Calculated properties

clean (110) surface of molybdenum, reaction [C4H9S]* + TaCl5 → Cl* + [C4H9S]TaCl4* at a full inhibitor layer of butanethiol (bound by BuSH → C4H9S* + ½ H2; 5.9 per nm²), less one molecule per cell,, slab cell with a surface area of 1.54 nm²
functional: optB88-vdW//r2SCAN+rVV10
remark: not checked against measurements; other bonds change too; the separated products may be too high
ΔE_rxn (separated reactants → separated products): 1.50 eV

splitting of surface-bound Ru(CH₃C(CH)C(CH₂)CH₃)(CO)₃ into surface-bound Ru(CO)₃ and CH₃C(CH)C(CH₂)CH₃ on ruthenium(101̄1)
functional: optB88-vdW//rev-vdW-DF2
remark: this method puts whole depositions too far uphill; a ligand is bound by another atom than usual
reaction energy at infinite separation of the adsorbed species: -0.14 eV

CH₂CCHCH* + O* -> CH₂CCHC* + OH* on Ir (111)
functional: r2SCAN+rVV10//rev-vdW-DF2
remark: not checked against measurements
reaction energy at infinite separation of the adsorbed species: 0.25 eV

amorphous SiO₂ with 4.1 OH/nm², reaction O-[C3H9Si]* + Hf(MeCp)2Me2 → O-Hf(MeCp)2Me* + [C3H9Si]Me (Hf(MeCp)2Me2 = dimethylbis(methylcyclopentadienyl)hafnium) at a full inhibitor layer of (dimethylamino)trimethylsilane (bound by SiMe3(NMe2) + H* → SiC3H9* + C2H7N; 2.8 per nm²), slab cell with a surface area of 1.45 nm²
functional: r2SCAN+rVV10
remark: not checked against measurements; one patch of a glass that a learned potential made; the slab has a lower form
ΔE_rxn (separated reactants → adsorbed products): -0.09 eV
ΔE_rxn (separated reactants → separated products): -0.75 eV

the reaction CH3NCH2* → CH2NCH2* + H* on Ni-terminated δ-Ni2Si(100) (axes b < a < c)
functional: optB88-vdW//rev-vdW-DF2
remark: not checked against measurements
reaction energy at infinite separation of the adsorbed species: 0.44 eV

amorphous Si₃N₄, surface groups: 4.3 NH₂/nm² + 4.3 NH/nm², reaction [C2H3O2]* + Ru(tmm)(CO)3 → [C2H3O2]Ru(tmm)(CO)2* + CO (Ru(tmm)(CO)3 = tricarbonyl(trimethylenemethane)ruthenium) at a full inhibitor layer of acetic acid (bound by AcOH + NH2* → C2H3O2* + NH3; 4.3 per nm²), slab cell with a surface area of 1.16 nm²
functional: HSE06-D3(BJ)//r2SCAN+rVV10
remark: not checked against measurements; its edge-sharing tetrahedra may be unusually reactive; one patch of a glass that a learned potential made; the slab has a lower form
ΔE_rxn (separated reactants → adsorbed products): 0.82 eV
ΔE_rxn (separated reactants → separated products): 0.95 eV

the reaction CHCO* → CHC* + O* on W(110)
functional: r2SCAN+rVV10//rev-vdW-DF2
remark: not checked against measurements
reaction energy at infinite separation of the adsorbed species: -2.32 eV

the reaction H2O* → OH* + H* on Si-terminated C54-TiSi2(111)
functional: rev-vdW-DF2
remark: not checked against measurements
reaction energy at infinite separation of the adsorbed species: -0.78 eV

dissociation of adsorbed Cp into adsorbed cyclo[CCHCHCHCH] and an adsorbed H atom on Rh(211)
functional: RPBE//rev-vdW-DF2
remark: not checked against measurements
reaction energy at infinite separation of the adsorbed species: 0.53 eV

the reaction CH3C(CH)NCHCHN* → CH3C(C)NCHCHN* + H* on Al/Ni-terminated NiAl(110)
functional: r2SCAN+rVV10//rev-vdW-DF2
remark: not checked against measurements
reaction energy at infinite separation of the adsorbed species: 0.10 eV

clean (111) surface of copper, reaction Hf(NEtMe)4 → Hf(NEtMe)3* + NEtMe* (Hf(NEtMe)4 = tetrakis(ethylmethylamido)hafnium) at a full inhibitor layer of ethanol (bound by EtOH → C2H5O* + ½ H2; 4.7 per nm²), slab cell with a surface area of 1.48 nm²
functional: r2SCAN+rVV10
remark: not checked against measurements; a product has no bond to the surface, and might desorb; includes a rearrangement of the surface; the inhibitors move aside, over an unknown barrier
ΔE_rxn (separated reactants → adsorbed products): -0.91 eV